DFT results

cubic gallium phosphide, P$_\text{Ga}$, charge -1, spin 1/2, about C3v symmetry, nucleus: P with 1 P at 2.29 Å and 3 Ga at 2.35 to 2.36 Å, 2.29 Å from the atom with the most spin, mean of 3 alike by HSE06 (remark: the isotropic part lacks core polarization) => isotropic ³¹P hyperfine coupling a 211 MHz, axial ³¹P hyperfine coupling b (A∥ = a + 2b) 39.5 MHz